Computed values

crystal & space group & system & method & remark & result \\
\hline
(Zn, Si)-codoped w-GaN with Zn on 16.7% and Si on 16.7% of cation sites & - & zero stress, one Ga$_{32}$Zn$_8$Si$_8$N$_{48}$ special quasirandom structure (SQS), single-domain & r2SCAN meta-GGA & not checked against measurements & piezoelectric tensor element e33 0.67 C/m2; piezoelectric tensor element e31 -0.38 C/m2; piezoelectric tensor element e15 -0.27 C/m2; effective piezoelectric stress coefficient e$_{31}$,f of a clamped film -0.55 C/m2 \\
cluster of 4 Bi atoms on a 1L h-BN sheet & - & adsorbed without reacting with the surface & r²SCAN+rVV10 & this method missed its lab check & energy of the heaped or upright form less the flat-lying form -1.51 eV \\
Pt2Al3 & P-3m1 & 0.2 at.% excess Pt & r²SCAN + dilute-defect thermodynamics & this method missed its lab check on diffusion in compounds; a lower path may exist & total effective activation energy Q for diffusion perpendicular to the c axis by the Al antisite/vacancy defect pair at 300 °C, sum of formation and migration terms 9.70 eV; total effective activation energy for diffusion perpendicular to the c axis by vacancy pairs (divacancies) at 300 °C, formation plus migration 5.06 eV \\
gas-phase dissociation RhCp(CO)(SMe2) → RhCp(SMe2) + CO & - & - & B2GP-PLYP-D3(BJ)//ωB97X-D3(BJ) & not checked against measurements; a ground state's spin is unsure & ΔE$_{diss}$(0 K) 2.82 eV \\
rhodium & Fm$\bar{3}$m, cubic & free-standing (100) nanofilm (thickness 0.76 nm), slab of 4 atomic layers, ordered N adlayer (6.9 atoms/nm²) on the top surface, 300 K, transport along [001] & r2SCAN meta-GGA & not checked against measurements & ballistic conductance per unit width at E − E$_F$ = -0.2 eV 14.2 G₀/nm; ballistic conductance per unit width at E − E$_F$ = -0.1 eV 15.5 G₀/nm; ballistic conductance per unit width at E − E$_F$ = +0.1 eV 12.4 G₀/nm; ballistic conductance per unit width at E − E$_F$ = +0.2 eV 13.3 G₀/nm \\
gaseous B(NMe3)⁺ & - & singlet, cation of: (trimethylamine)boron & ωB97X-D3(BJ) & - & B–N distance 1.526 angstrom \\
single Mn dopant replacing a host atom 2.2 Å under the Ta(110) surface & - & - & rev-vdW-DF2 & this method missed its lab check on pure metals; a lower magnetic state may have been missed & Mn-for-Ta replacement energy relative to a single Mn atom in vacuum and solid Ta -3.87 eV \\
sapphire (alumina) & - & complex of a Ca-for-Al substitution and H at an interstitial site, charge +1, C1 symmetry, local vibrational mode: the 3rd highest of 3, a bend or wag of H across its bond to O & PBEsol at r²SCAN's lattice & - & ν$_{harm}$ 1033 cm^-1 \\
hydroxylated monoclinic HfO2(-111), with 2.3 terminal OH and 2.3 bridging OH per nm² & - & surface Hf atom (bonded to 6 O and H, and to C of the adsorbate; 1.6 Å below the adsorbate-free surface's top heavy atom) beside intact adsorbed ZnEt2, coverage 0.76 per nm² & r²SCAN+rVV10 & - & Hf-O bond length (min) 2.03 angstrom; largest bond length d(Hf–O) 2.21 angstrom; d_Hf-H 2.29 angstrom; surface–adsorbate Hf–C bond length 2.61 angstrom \\
amorphous InGaZnO$_4$ with a low mass density of 5.24 g cm⁻³ & - & in the absence of defects & HSE06 ΔSCF on r²SCAN geometries & such values missed their lab check; a learned potential made the glass & change in the mean binding-energy difference O 1s less Ga 2p (relative to crystalline β-Ga2O3, mean over 8 quenched samples) -0.23 eV; change in the mean binding-energy difference O 1s less Ga 2p (relative to crystalline β-Ga2O3, lowest of 8 quenched samples) -0.31 eV; change in the mean binding-energy difference O 1s less Ga 2p (relative to crystalline β-Ga2O3, highest of 8 quenched samples) -0.13 eV; 1σ of Δ⟨E$_B$(O 1s) − E$_B$(Ga 2p)⟩ over 8 quenched samples 0.06 eV; change in the mean binding-energy difference O 1s less In 3d (relative to crystalline In2O3, mean over 8 quenched samples) 0.13 eV; change in the mean binding-energy difference O 1s less In 3d (relative to crystalline In2O3, lowest of 8 quenched samples) -0.02 eV \\
adsorbate-free Si(100) with buckled Si-Si dimers in a p(2×2) arrangement & - & S atom (bonded to 2 C) of intact adsorbed thiophene, at a coverage of 0.85/nm² & HSE06 ΔSCF on r²SCAN+rVV10 geometries & not checked against measurements & core-level S 2p3/2 binding-energy shift (relative to S bonded to 2 C in gaseous thiophene) -2.45 eV \\
β-Ga2O3 & C2/m & C on Ga's site, tetrahedral Ga site, charge +1, C relaxed off the site & r2SCAN meta-GGA & - & minimum carbon–oxygen separation within the combined coordination environment of C and its starting site 1.29 angstrom; C–O stretching force constant for the nearest O among the neighbors of C and of its initial site 33.6 eV/Å²; interatomic distance from C to each of its 2nd to 3rd nearest O among the neighbours of C and of its original site 1.31 angstrom; longitudinal force constant between C and each of the 2nd to 3rd nearest O atoms neighboring it or its starting site 26.6 eV/Å²; d(C–O) for the 4th closest O atom among the neighbours of C and of its initial site 2.57 angstrom; radial force constant for the 4th shortest C–O contact (counting O atoms neighbouring C or its unrelaxed site) -1.8 eV/Å² \\
aluminum nitride & - & N self-interstitial, charge +2, spin 1/2, about C1 symmetry, nucleus: N with 1 N at 1.19 Å and 2 Al at 1.95 to 1.99 Å, part of the defect, 1.19 Å from the atom with the most spin & PBEsol on HSE06 geometries & - & ¹⁴N Fermi contact hyperfine constant -0.95 MHz; axial part b of the ¹⁴N hyperfine interaction (A∥ = a$_{iso}$ + 2b) 16.0 MHz; ¹⁴N nuclear quadrupole coupling constant 4.26 MHz; local spin population from Voronoi analysis 0.273 electrons \\
gaseous HfF4(OH2)⁻ & - & doublet, in loosely held pieces, anion of: aquatetrafluorohafnium & ωB97X-D3(BJ) & - & ZPE 0.854 eV; lowest vibrational frequency in the harmonic approximation 26 cm^-1; highest vibrational frequency in the harmonic approximation 3815 cm^-1 \\
Rh$_5$B$_4$ & P6$_3$/mmc, hexagonal & structure optimized with r2SCAN & DFT (PBEsol) & - & Fermi velocity averaged over the Fermi surface 4.13 ×10⁵ m/s \\
silver & - & monocrystalline with (111) top facet, current flow along [10$\bar{1}$], zero surface specularity & r²SCAN + a Boltzmann size-effect model & not checked against measurements & square-wire resistivity at 295 K and 5 nm linewidth 13.7 μΩ cm; square-wire resistivity at 295 K and 10 nm linewidth 8.11 μΩ cm; square-wire resistivity at 295 K and 20 nm linewidth 5.13 μΩ cm \\